Computed values

MoOF4* → MoOF3* + F* on Mo(110) precovered with 23.2 B/nm², in-plane cell area 1.12 nm² by r2SCAN+rVV10//rev-vdW-DF2 (remark: the same calculation in rev-vdW-DF2 missed its lab check on clean surfaces' barriers; DFT didn't follow the whole path) -> activation barrier from the adsorbed reactant 0.14 eV, energy of the transition state relative to the gas-phase reactant -0.64 eV
shorted metal-ferroelectric-metal structure of Pca2_1 Hf0.5Zr0.5O2(001) with Mo(110) as top and bottom electrodes, 8 cation planes thick, ordered alloy, bcc Mo strained to fit the film, abrupt single-domain model, polarization counted from cubic fluorite, with Ta in place of the metal of the electrode's first plane at its top interface, polarized toward the top interface, at the interface that the polarization points toward by r2SCAN+rVV10 (remark: not checked against measurements; the film reconstructed here) -> areal density of contacts from the film's Hf to the electrode's Ta 15.1 per nm², shortest length of contacts from the film's Hf to the electrode's Ta 2.93 Å, mean length of contacts from the film's Hf to the electrode's Ta 3.37 Å
*SiCl3I → *SiCl2I + *Cl on Mo5Si3(110) (Si-terminated) by harmonic transition-state theory on RPBE//rev-vdW-DF2 (remark: DFT didn't follow the whole path) -> log10 of the backward rate constant in s⁻¹ (300 °C, per site at unit coverages) 4.6, log10 of the reaction probability per collision from the gas (300 °C) -10.5
ordered Ga0.875Al0.125As (#216), C substituting for Al, ordered phase of the alloy by HSE06 hybrid DFT (remark: a charge may not be stable; this method missed its lab check on levels) -> emission width at 300 K (hole capture at charge 0) 0.19 eV
near-interface V_O–H complex for SiO2 on Si0.75Ge0.25(001) pseudomorphically strained to Si, 5.6 Å deep in a-SiO2, measured from interface 1 by TASK (remark: one site in one model; the same calculation in HSE06 missed its lab check) -> transition level above valence band of Si0.75Ge0.25 (+1/0) 0.00 eV
first intermediate in the aqueous cleavage of the Si-O bond of SiF2-O in the ring SiF2O(SiH2O)3 (a cluster model of SiO2) by H3PO4, 3 further explicit waters, etchant at 1 mol/L, associative path; at this point: adduct by ωB97M-V/SMD//B3LYP-D4 -> Si-O Wiberg bond order (bond to the leaving group) 0.70, intrinsic atomic orbital charge on the central Si 1.97 e, intrinsic atomic orbital charge on the leaving O -1.02 e
elementary step Rh(hfac)(CO)2* → Rh(CF3C(O)CC(CF3)O)(CO)2* + H* on O-precovered Rh(111) (7.6 O/nm²), 1.57 nm² cell, hfac: hexafluoroacetylacetonate by harmonic transition-state theory on RPBE//rev-vdW-DF2 (remark: the layer rearranges into a higher form than its reference, and a lower one may exist; the layer has a lower arrangement that the search missed; the barrier may be too high, as the path starts above the reactants' lowest state; the surface itself rearranges; the search may have missed a lower arrangement of the layer; may be too fast, as any rise to the separated fragments isn't counted; the reactant is unbound in this method, so this means little) -> log10 of the forward rate constant in s⁻¹ (200 °C) -21.8, log10 of the forward rate constant in s⁻¹ (300 °C) -15.8, log10 of the forward rate constant in s⁻¹ (400 °C) -11.6
gas-phase reaction Mo(N(CH3)2)4 + Si(OH)(NH2)3 → Mo(OSi(NH2)3)(N(CH3)2)3 + HN(CH3)2, second reactant: a molecular model of a silanol on nitride; surface modeled: silicon nitride by r2SCAN-D4//ωB97X-D3(BJ) (remark: not checked against measurements) -> activation enthalpy at 298 K (from separated reactants, singlet path) -16.4 kJ/mol
alpha-Al2O3 (#167), Zn substituting for Al adjacent to an O vacancy, charge +2, spin 1/2, about C1 symmetry, nucleus: O with 3 Al at 1.84 to 2.03 Å and 1 Zn at 2.01 Å, 2.55 Å from the atom with the most spin by DD-PBE0 on HSE06 geometries (remark: the sign means little, as η is near 1) -> quadrupole coupling eQVzz/h of ¹⁷O -4.75 MHz
rhombohedral Bi2Se3 (R-3m), interstitial Ta by r2SCAN+rVV10 with HSE06 band edges (remark: a lower state may be missing; spin-orbit coupling matters here, and is left out; less sure for a partly filled d or f shell; an unsure finite-size correction; a charge may not be stable; this method missed its lab check) -> transition level above valence band (+5/+4) 0.44 eV, transition level below conduction band (+5/+4) 0.37 eV
reactant complex (RC) for the insertion reaction MoBr4 + SiH2 → Mo(SiH2Br)Br3 in the gas phase, on the triplet surface by ωB97M-V//ωB97X-D3(BJ) (remark: not checked against measurements) -> enthalpy at 298 K relative to the separated reactants -102.3 kJ/mol
amorphous indium-gallium oxide (1:1 In:Ga), O atom (of a hydroxyl; neighbours Ga at 1.90 Å (which has 5 O), In at 2.08 Å (5 O); H at 0.966 Å; 0.97 Å from the defect) at interstitial H (charge +1; as a hydroxyl; nearest metals In at 2.5 Å, Ga at 2.5 Å, Ga at 2.7 Å, Ga at 3.1 Å and Ga at 3.1 Å) by r2SCAN ΔSCF (remark: a learned potential made the glass; includes a lasting rearrangement of the glass; without the cell's charged background, about 0.2 eV higher per unit of positive charge) -> core-level O 1s binding-energy shift (relative to its element's mean in the defect-free film) 1.76 eV
OH-terminated α-cristobalite SiO2(101), 4.9 single SiOH/nm², reaction O-Sb(NMe2)2* + H → O-Sb(NMe2)(NMeCH2)* + H2 (hydrogen abstraction by a radical; following O-H* + Sb(NMe2)3 → O-Sb(NMe2)2* + HNMe2; the grafted Sb is bonded to one O of the surface), A = 1.63 nm² per surface cell by r2SCAN+rVV10 (remark: not checked against measurements) -> activation barrier (from the adsorbed state) 0.01 eV, transition-state energy (relative to the separated reactants) -0.08 eV, reverse barrier (from an intermediate) 0.64 eV, overall barrier (largest rise from any state to a later one, desorption included) 0.05 eV
NaTaO3 perovskite, pseudomorphic (111) layer, equibiaxial strain +2%, crystal symmetry P21/c, pseudocubic axis convention a ≤ b ≤ c by r2SCAN+rVV10 (remark: this method missed its lab check; its force constants are noisier than usual; r2SCAN+rVV10 missed a lab check of how strain shifts anatase's soft mode; the soft mode is very sensitive to the pseudopotentials) -> soft-mode frequency along a 74 cm-1, soft-mode frequency along b 74 cm-1, soft-mode frequency along c 54 cm-1, soft-mode share of the ionic permittivity along a 0.51, soft-mode share of the ionic permittivity along b 0.51, soft-mode share of the ionic permittivity along c 0.32
shorted metal-ferroelectric-metal structure of Pca2_1 Hf0.5Zr0.5O2(001) with W(110) as top and bottom electrodes, 8 cation planes thick, ordered alloy, bcc W strained to fit the film, abrupt single-domain model, polarization counted from cubic fluorite, with Zr in place of all the outermost cations at its top interface, polarized toward the top interface by LDA on r2SCAN+rVV10 geometries (remark: not checked against measurements) -> out-of-plane electric field in the film (negative if it opposes the polarization) 2.8 MV/cm
gas-phase abstraction Rh(acac)(cod) + CH3 → Rh(CH3C(O)CHC(CH2)O)(cod) + CH4, acac: acetylacetonate, cod: 1,5-cyclooctadiene by ωB97X-D3(BJ) -> Hirshfeld charge on the Rh in the first product 0.34 e, C-H distance (new bond in the second product) 1.10 Å, C-H Mayer bond order (new bond in the second product) 1.00, Hirshfeld charge on the C in the second product -0.17 e